Simulation summary

According to RPBE//r²SCAN+rVV10, the reaction Zr(CH3)* + F* + CH4(g) → Zr(CH3)2* + HF(g) at a top Zr atom (originally bonded to already come out onto the surface, 6.4 Å from its site, and has 6 F) on F-covered monoclinic ZrO<sub>2</sub>(-111), 18.0 F atoms/nm² (1.33 nm² supercell with the surface rebuilt) (remark: not checked against measurements; includes a rearrangement of the surface; the surface has many rebuilt forms, and lower ones may exist; the surface is metastable, as it has a lower form) has a reaction energy of ligand uptake of 1.70 eV.